Compound; Symmetry; Theory; Result
Li2BeC2N4; Ccce, orthorhombic; HSE; "calculated minimum direct energy gap 5.69 eV; calculated density 1.72 g/cm³; energy above the convex hull of competing phases 5 meV/atom"
ReCs2I6; Fm-3m, cubic; r2SCAN+rVV10; calculated E_g 1.4 eV
cesium hexachloroselenate(IV); Fm-3m, cubic; time-dependent LDA; main EELS peak energy (TDDFT) 22.9 eV
CsNbO2F2; P31m; r2SCAN+rVV10; "calculated density 4.63 g/cm³; energy above the convex hull of competing phases -24 meV/atom; E_coh 5.68 eV/atom"